Calculated properties

formula	case	functional	minimum H(molecule)–Ni(surface) distance [Å]	Bader net charge of the adsorbate [e]
clean (110)-oriented NiAl surface	bis(cyclopentadienyl)ruthenium adsorbed, 0.92 nm² surface unit cell	r2SCAN+rVV10	2.72	-0.04